compound, space group, case, method, remark, result
diamond (carbon), -, "Mg–C defect pair (Mg_C–C_i), ground-state structure at each charge state q", DD-r2SCAN, -, "relaxation volume for q = -2, E_F at the VBM 19.7 Å³; relaxation volume ΔV_rel of the -2 charge state, Fermi energy at the conduction band edge 17.9 Å³; (dE_f/dε_∥)_min over orientations, (001) biaxial strain, tension positive, q = -2, E_F = E_VBM -1267 meV/%; upper bound over defect orientations of the formation energy change per unit tensile biaxial strain in the (001) plane, charge -2, Fermi level at VBM -549 meV/%; dE_f/dε for uniaxial stress ∥ [110] (ε > 0 in tension, q = -2, E_F = E_VBM, min. over orientations) -684 meV/%; max. dE_f/dε over orientations (uniaxial stress ∥ [110], tensile ε > 0, q = -2, E_F = E_VBM) -218 meV/%"
"aminated monoclinic HfO2(001), with 3.8 bridging NH2 and 3.8 bridging OH per nm²", -, "F atom (bonded to B, and to Hf of the surface) of intact adsorbed BF3, coverage 0.95 per nm²", PBEsol ΔSCF on r2SCAN+rVV10 geometries, "its lab check passed, but had no case like this; the surface is metastable, as it has a lower form", "E_B(F 1s) (adsorbate-free surface E_vac = 0, calibrated to one experimental line) 690.42 eV"
WSi2 (tungsten disilicide), No. 139, "freestanding (110) thin film (t = 1.14 nm), slab of 5 atomic layers, ordered F adlayer (5.6 atoms/nm²) on the top surface", PBEsol + non-self-consistent spin-orbit coupling on rescaled r2SCAN geometries, functionals differ widely on its moments, DOS at E_F per conductor atom 0.548 states/(eV atom)
amorphous Ga-Zn-O with Ga:Zn = 1:1, -, "O atom (bonded to 1 Ga and 3 Zn; 2.73 Å from the defect) (the lower in coupling of 2 such) at an O vacancy (charge +2; the missing O was bonded to 2 Ga and 2 Zn; nearest metals Ga at 1.8 Å, Ga at 2.0 Å, Zn at 2.1 Å, Zn at 2.6 Å and Zn at 3.4 Å)", HSE06 on r2SCAN geometries, such values missed their lab check; a learned potential made the glass, ¹⁷O NMR quadrupolar coupling parameter C_Q -3.91 MHz